Q: What does PBEsol give for Co4Ga3Ge [R-3m] (on the lattice of Co4Ga3Sn)?
A: The bulk modulus is 137 GPa.

Q: What does PET-OMat-S (machine-learned potential) give for Pu3Al [P4mm, #99] (+1.2% biaxial strain parallel to (001))?
A: The energy relative to the unstrained cell is 1.410 meV/atom and the mean in-plane stress, positive in tension is 0.929 GPa.